DFT results

Si(111):OH (one OH bound to each first-layer Si), etch step (*Si)3Si(OH) + HCl(g) → (*Si)3SiCl + H2O(g) (HCl replacing OH), 1.15 nm² surface cell / transition-state theory on HSE06-D3(BJ)//r²SCAN+rVV10 with a CCSD(T) cluster correction (remark: r2SCAN+rVV10 missed its lab check on barriers; a higher saddle may lie on the way; a lower path may exist; the saddle covers only a later part of the step) / log10 of the elementary-step rate per free surface site in s⁻¹ from the gas at p = 1 Torr and T = 25 °C -4.5 / log10 of the elementary-step rate per free surface site in s⁻¹ from the gas at p = 1 Torr and T = 250 °C -1.8 / log10 of the elementary-step rate per free surface site in s⁻¹ from the gas at p = 1 Torr and T = 600 °C -0.3 / barrier-crossing rate constant from the first point on the reaction path at 25 °C, expressed as log10(k/s⁻¹) 1.2 / barrier-crossing rate constant from the first point on the reaction path at 250 °C, expressed as log10(k/s⁻¹) 6.2 / barrier-crossing rate constant from the first point on the reaction path at 600 °C, expressed as log10(k/s⁻¹) 8.9
perovskite BaZrO3, (001) film at +2% biaxial strain, space group Fmmm, pseudocubic axes a ≤ b, single domain at 0 K and fixed strain / LDA (remark: not checked against measurements; its symmetry isn't settled) / cross-plane relative permittivity ε_r from the D–E chord between ±1 MV/cm 40.6 / through-thickness polarization induced by a 1 MV/cm field 3.50 μC cm⁻² / stored energy density at an out-of-plane field of 1 MV/cm 1.74 J/cm³